Computed values

r2SCAN on r2SCAN+rVV10 geometries gives an unsupported (100) nanosheet comprising 6 cationic layers of c-ZrO2 (Fm-3m) (H2O adsorbed on both faces, 1 per 26 Å² on each) (remark: not checked against measurements) an E(parent bulk) − E(monoclinic P21/c bulk) of 167.6 meV per cation.
LDA on r2SCAN+rVV10 geometries predicts that a slab model of the orthorhombic Pca21 Hf0.5Zr0.5O2 (101) surface (free-standing, 8 cation layers) (polar axis c, Hf and Zr in alternate planes, with 1 × (3 O replaced by 2 N) on each face per 37 Å² cell, faces named by its polarization as cut) (remark: not checked against measurements) has an E(parent bulk) − E(monoclinic P21/c bulk) of 43.3 meV per cation.